Simulation summary

| compound | system | functional | remark | activation energy of the vacancy hop relative to Ru's own (barrier difference less binding) [eV] |
|---|---|---|---|---|
| substitutional vanadium on an ruthenium site in a-Ru50Zr50 | averaged over sites | RPBE on r2SCAN geometries | the same calculation in r2SCAN missed its lab check; a learned potential made the glass; some hops end in hardly any well; some hops differ from the host atom's; sites were chosen for an easy hop of the host's atom | 0.52 |
| amorphous Ru80P20 with one Ru atom replaced by Be | averaged over sites | r2SCAN | this method missed its lab check; a learned potential made the glass; some hops end in hardly any well; sites were chosen for an easy hop of the host's atom | -0.54 |
| amorphous Ru80P20 with one Ru atom replaced by Hf | averaged over sites | PBEsol on r2SCAN geometries | the same calculation in r2SCAN missed its lab check; a learned potential made the glass; other atoms move most in some hops; some hops end in hardly any well; sites were chosen for an easy hop of the host's atom | -0.98 |
| amorphous Ru50Ti50 with one Ru atom replaced by Re | averaged over sites | r2SCAN | this method missed its lab check; a learned potential made the glass; sites were chosen for an easy hop of the host's atom | 0.02 |